Computed values

- tetragonal lead(II) oxide(001) surface: r²SCAN+rVV10 surface energy 0.20 J m⁻²
- rhombohedral NbTi4Li3O12 (R3, #146): r²SCAN K_0 154 GPa
- trigonal Nb4Ti4Pb3Ba4O24 (P-3m1, #164): r²SCAN ρ_calc 6.66 g/cm^3, ΔE vs. competing phases 67 meV per atom, E_coh 6.20 eV/atom, density of states at the Fermi level 0.23 per eV per atom
- hexagonal NbKS2 (P63/mmc, #194): DD-r²SCANH with spin-orbit coupling excess of the smallest direct bandgap over the fundamental bandgap at the DD-r2SCANH level 0.29 eV